Simulation summary

Crystal	Symmetry	Case	Functional	Result
Mg4PdAl	-	(100) film, about 10 Å thick, with Ag for the outermost Mg	PBEsol	theoretical band gap 0.0 eV
(100)-oriented CdHg₂ZnS₄ surface	#121	11.5 Å thick film	r2SCAN	ionization potential 6.5 eV
thortveitite (Sc₂Si₂O₇)	-	Te_Sc, 1 in every 8 substituted	LC-ωPBE	theoretical widest gap near the Fermi level 7.377 eV; theoretical gap between filled and empty levels 7.377 eV; net spin moment of the cell 1 μB; largest spin moment on one atom 0.310 μB
(10-10)-oriented Sc₂Ni₃Si surface	#194	8.6 Å thick film	HSE06	theoretical band gap 0.0 eV